Calculated properties

tetragonal (P42/nmc) HfO2 with La on 18.8% of the cation sites and compensating vacancies on 4.69% of the O sites, stress-free, one quasi-random Hf26La6O61 cell; r²SCAN (remark: the same calculation in r2SCAN+rVV10 missed its lab check; the polar phase is strongly distorted; the tetragonal cell is distorted, and is tetragonal only on average); energy above the polar orthorhombic phase (Pca2_1): -44.3 meV per formula unit
monoclinic (P21/c) HfO2 with La on 12.5% and Ge on 6.25% of cation sites and compensating vacancies on 3.12% of O sites, unstressed, disorder represented by a single Hf26La4Ge2O62 quasirandom cell; r2SCAN+rVV10 (remark: not checked against measurements; the polar phase is strongly distorted; the monoclinic phase is strongly distorted); energy above the polar orthorhombic phase (Pca2_1): 8.9 meV per formula unit
tetragonal ZrO2:Sn (P42/nmc, Sn at 6.25% of cations), unstressed, disorder represented by a single Zr30Sn2O64 quasirandom cell; PBEsol (remark: the same calculation in r2SCAN+rVV10 missed its lab check); energy above the polar orthorhombic phase (Pca2_1): 23.6 meV per formula unit
(Gd, F)-codoped Hf0.5Zr0.5O2 in the antipolar Pbca structure (6.25% cation and 3.12% anion substitution, respectively), unstressed, disorder represented by a single Hf15Zr15Gd2O62F2 quasirandom cell; r2SCAN+rVV10 (remark: not checked against measurements); energy above the polar orthorhombic phase (Pca2_1): -13.9 meV per formula unit
antipolar Pbca-Hf0.5Zr0.5O2 with 6.25% of the host cations replaced by yttrium and 6.25% by tantalum, unstressed, disorder represented by a single Hf14Zr14Y2Ta2O64 quasirandom cell; r²SCAN (remark: not checked against measurements); energy above the polar orthorhombic phase (Pca2_1): -12.9 meV per formula unit
Pbcn-phase HfO2 with Y and Ta substituting 3.12% and 3.12% of the cations, respectively, unstressed, disorder represented by a single Hf30YTaO64 quasirandom cell; r2SCAN+rVV10 (remark: not checked against measurements); energy above the polar orthorhombic phase (Pca2_1): 62.4 meV per formula unit
tetragonal (P42/nmc) ZrO2 with Al on 6.25% of the cation sites, compensating vacancies on 1.56% of the O sites and uncompensated vacancies on 3.12% of the O sites, stress-free, one quasi-random Zr30Al2O61 cell; HSE06 on r2SCAN+rVV10 geometries (remark: the same calculation in r2SCAN+rVV10 missed its lab check); energy above the polar orthorhombic phase (Pca2_1): 14.9 meV per formula unit
Si-substituted ZrO2 (monoclinic, P21/c) with a Si cation fraction of 6.25%, unstressed, disorder represented by a single Zr30Si2O64 quasirandom cell; LDA (remark: not checked against measurements); energy above the polar orthorhombic phase (Pca2_1): -29.1 meV per formula unit
P21/c-phase Hf0.5Zr0.5O2 doped with aluminum (6.25% of cations), with oxygen vacancies on 1.56% of oxygen sites for charge compensation and on another 3.12% without compensation, unstressed, disorder represented by a single Hf15Zr15Al2O61 quasirandom cell; PBEsol (remark: not checked against measurements); energy above the polar orthorhombic phase (Pca2_1): -24.2 meV per formula unit
scandium-doped ZrO2, monoclinic P21/c polymorph, 6.25% cation-site substitution, 1.56% of O sites vacant as compensation, unstressed, disorder represented by a single Zr30Sc2O63 quasirandom cell; LDA (remark: not checked against measurements); energy above the polar orthorhombic phase (Pca2_1): -39.4 meV per formula unit
(Y, Gd)-codoped Hf0.5Zr0.5O2 in the antipolar Pbca structure (6.25% and 6.25% cation substitution, respectively, with compensating vacancies at 3.12% of O sites), unstressed, disorder represented by a single Hf14Zr14Y2Gd2O62 quasirandom cell; HSE06 on r2SCAN+rVV10 geometries (remark: not checked against measurements); energy above the polar orthorhombic phase (Pca2_1): 0.3 meV per formula unit
vacancy-compensated Er-doped Hf0.5Zr0.5O2 in the antipolar Pbca structure, 12.5% Er on cation sites, 3.12% V_O on O sites, unstressed, disorder represented by a single Hf14Zr14Er4O62 quasirandom cell; LDA (remark: not checked against measurements); energy above the polar orthorhombic phase (Pca2_1): -0.1 meV per formula unit
yttrium-doped Hf0.5Zr0.5O2, monoclinic P21/c polymorph, 12.5% cation-site substitution, 3.12% of O sites vacant as compensation, unstressed, disorder represented by a single Hf14Zr14Y4O62 quasirandom cell; LDA (remark: not checked against measurements); energy above the polar orthorhombic phase (Pca2_1): -15.0 meV per formula unit
tetragonal (P42/nmc) HfO2 co-doped with La on 3.12% and Al on 3.12% of the cation sites, with compensating vacancies on 1.56% of the O sites, unstressed, disorder represented by a single Hf30LaAlO63 quasirandom cell; r²SCAN (remark: the same calculation in r2SCAN+rVV10 missed its lab check; the tetragonal cell is distorted, and is tetragonal only on average); energy above the polar orthorhombic phase (Pca2_1): 12.4 meV per formula unit
monoclinic (P21/c) ZrO2 with Te on 3.12% of the cation sites, stress-free, one quasi-random Zr31TeO64 cell; HSE06 on r2SCAN+rVV10 geometries (remark: not checked against measurements); energy above the polar orthorhombic phase (Pca2_1): -65.6 meV per formula unit
tetragonal P42/nmc Hf0.5Zr0.5O2 with Yb substituting 12.5% of the cation sites and charge-compensating vacancies on 3.12% of the O sites, unstressed, disorder represented by a single Hf14Zr14Yb4O62 quasirandom cell; LDA (remark: the same calculation in r2SCAN+rVV10 missed its lab check); energy above the polar orthorhombic phase (Pca2_1): -29.7 meV per formula unit
lanthanum and tantalum co-doped tetragonal-phase HfO2 (P42/nmc), at 12.5% and 12.5% of cation sites, respectively, unstressed, disorder represented by a single Hf24La4Ta4O64 quasirandom cell; LDA (remark: the same calculation in r2SCAN+rVV10 missed its lab check; the polar phase is strongly distorted; the tetragonal cell is distorted, and is tetragonal only on average); energy above the polar orthorhombic phase (Pca2_1): -1.2 meV per formula unit
monoclinic (P21/c) Hf0.5Zr0.5O2 with Gd on 3.12% and Ga on 3.12% of cation sites and compensating vacancies on 1.56% of O sites, unstressed, disorder represented by a single Hf15Zr15GdGaO63 quasirandom cell; HSE06 on r2SCAN+rVV10 geometries (remark: not checked against measurements); energy above the polar orthorhombic phase (Pca2_1): -57.4 meV per formula unit
Te-substituted Hf0.5Zr0.5O2 (monoclinic, P21/c) with a Te cation fraction of 6.25%, unstressed, disorder represented by a single Hf15Zr15Te2O64 quasirandom cell; HSE06 on r2SCAN+rVV10 geometries (remark: not checked against measurements); energy above the polar orthorhombic phase (Pca2_1): -70.1 meV per formula unit
oxygen-deficient m-Hf0.5Zr0.5O2, S.G. P21/c, 1.56% of the oxygen sublattice vacant without charge compensation, unstressed, disorder represented by a single Hf16Zr16O63 quasirandom cell; r²SCAN (remark: not checked against measurements); energy above the polar orthorhombic phase (Pca2_1): -49.5 meV per formula unit
vacancy-compensated Mg-doped Hf0.5Zr0.5O2 in the antipolar Pbca structure, 6.25% Mg on cation sites, 3.12% V_O on O sites, unstressed, disorder represented by a single Hf15Zr15Mg2O62 quasirandom cell; HSE06 on r2SCAN+rVV10 geometries (remark: not checked against measurements); energy above the polar orthorhombic phase (Pca2_1): -5.6 meV per formula unit
(La, F)-codoped HfO2 in the antipolar Pbca structure (3.12% cation and 1.56% anion substitution, respectively), unstressed, disorder represented by a single Hf31LaO63F quasirandom cell; HSE06 on r2SCAN+rVV10 geometries (remark: not checked against measurements); energy above the polar orthorhombic phase (Pca2_1): -12.4 meV per formula unit
antipolar Pbca-Hf0.5Zr0.5O2 with 3.12% of the host cations replaced by scandium and 3.12% by tantalum, unstressed, disorder represented by a single Hf15Zr15ScTaO64 quasirandom cell; PBEsol (remark: not checked against measurements); energy above the polar orthorhombic phase (Pca2_1): -13.9 meV per formula unit
vacancy-compensated Ca-doped HfO2 in the antipolar Pbca structure, 3.12% Ca on cation sites, 1.56% V_O on O sites, unstressed, disorder represented by a single Hf31CaO63 quasirandom cell; r2SCAN+rVV10 (remark: not checked against measurements); energy above the polar orthorhombic phase (Pca2_1): -17.7 meV per formula unit
antipolar orthorhombic (Pbca) Hf0.5Zr0.5O2 with Sb on 12.5% of the cation sites and compensating vacancies on 3.12% of the O sites, stress-free, one quasi-random Hf14Zr14Sb4O62 cell; HSE06 on r2SCAN+rVV10 geometries (remark: not checked against measurements); energy above the polar orthorhombic phase (Pca2_1): 23.5 meV per formula unit
lutetium and niobium co-doped tetragonal-phase ZrO2 (P42/nmc), at 6.25% and 6.25% of cation sites, respectively, unstressed, disorder represented by a single Zr28Lu2Nb2O64 quasirandom cell; r2SCAN+rVV10 (remark: this method missed its lab check); energy above the polar orthorhombic phase (Pca2_1): 17.3 meV per formula unit
Ti-substituted HfO2 (monoclinic, P21/c) with a Ti cation fraction of 12.5%, unstressed, disorder represented by a single Hf28Ti4O64 quasirandom cell; PBEsol (remark: not checked against measurements); energy above the polar orthorhombic phase (Pca2_1): -68.1 meV per formula unit
P21/c HfO2 with 12.5% of the cations replaced by Gd and 12.5% by Ta, unstressed, disorder represented by a single Hf24Gd4Ta4O64 quasirandom cell; LDA (remark: not checked against measurements); energy above the polar orthorhombic phase (Pca2_1): -25.9 meV per formula unit
tetragonal (P42/nmc) HfO2 co-doped with Y on 12.5% and Ce on 6.25% of the cation sites, with compensating vacancies on 3.12% of the O sites, unstressed, disorder represented by a single Hf26Y4Ce2O62 quasirandom cell; PBEsol (remark: the same calculation in r2SCAN+rVV10 missed its lab check; the polar phase is strongly distorted; the tetragonal cell is distorted, and is tetragonal only on average); energy above the polar orthorhombic phase (Pca2_1): 0.4 meV per formula unit
aluminum and tantalum co-doped tetragonal-phase HfO2 (P42/nmc), at 3.12% and 3.12% of cation sites, respectively, unstressed, disorder represented by a single Hf30AlTaO64 quasirandom cell; HSE06 on r2SCAN+rVV10 geometries (remark: the same calculation in r2SCAN+rVV10 missed its lab check; the tetragonal cell is distorted, and is tetragonal only on average); energy above the polar orthorhombic phase (Pca2_1): 47.6 meV per formula unit
monoclinic (P21/c) HfO2 with La on 6.25% of the cation sites and compensating vacancies on 1.56% of the O sites, stress-free, one quasi-random Hf30La2O63 cell; LDA (remark: not checked against measurements); energy above the polar orthorhombic phase (Pca2_1): -21.3 meV per formula unit
non-polar orthorhombic (Pbcn) HfO2 with Zr on 75% of the cation sites, with the dopants filling adjacent cation planes in turn, normal to the polar phase's b axis, fully relaxed Zr24Hf8O64 supercell; PBEsol (remark: not checked against measurements); energy above the polar orthorhombic phase (Pca2_1): 96.3 meV per formula unit